Formula & Symmetry & Functional & Result \\
\hline
FrCl3 & Pnma, no. 62 & r²SCAN + spin-orbit coupling & energy separation of the spin-split valence bands 0.00 meV; linear spin-splitting coefficient for holes 0.00 eV Å; spin-splitting energy ΔE (CB) 0.00 meV; conduction band spin splitting parameter αc 0.00 eV Å \\
Rb2Sc2SnS6 & C2/m & r²SCAN + spin-orbit coupling & energy separation of the spin-split valence bands 0.00 meV; linear spin-splitting coefficient for holes 0.00 eV Å; spin-splitting energy ΔE (CB) 0.00 meV; conduction band spin splitting parameter αc 0.00 eV Å \\
tristrontium tungstate & P21/c, no. 14 & r²SCAN + spin-orbit coupling & energy separation of the spin-split valence bands 0.00 meV; linear spin-splitting coefficient for holes 0.00 eV Å; spin-splitting energy ΔE (CB) 0.00 meV; conduction band spin splitting parameter αc 0.00 eV Å \\
Li2HfTiIr2Sn2 & P-4m2, no. 115 & r²SCAN + spin-orbit coupling & energy separation of the spin-split valence bands 12 meV; linear spin-splitting coefficient for holes 0.20 eV Å; spin-splitting energy ΔE (CB) 0.00 meV \\
PZT 40/60 & Pmm2, no. 25 & r²SCAN + spin-orbit coupling & energy separation of the spin-split valence bands 12 meV; linear spin-splitting coefficient for holes 0.39 eV Å; spin-splitting energy ΔE (CB) 56 meV \\
X2-scandium oxyorthosilicate & - & r²SCAN + spin-orbit coupling & energy separation of the spin-split valence bands 0.00 meV; linear spin-splitting coefficient for holes 0.00 eV Å; spin-splitting energy ΔE (CB) 0.00 meV; conduction band spin splitting parameter αc 0.00 eV Å \\
LaH2I & P-3m1, no. 164 & r²SCAN + spin-orbit coupling & energy separation of the spin-split valence bands 0.00 meV; linear spin-splitting coefficient for holes 0.00 eV Å; spin-splitting energy ΔE (CB) 0.00 meV; conduction band spin splitting parameter αc 0.00 eV Å \\
Bi2InS4Cl & C2/m, no. 12 & r²SCAN + spin-orbit coupling & energy separation of the spin-split valence bands 0.00 meV; linear spin-splitting coefficient for holes 0.00 eV Å; spin-splitting energy ΔE (CB) 0.00 meV; conduction band spin splitting parameter αc 0.00 eV Å \\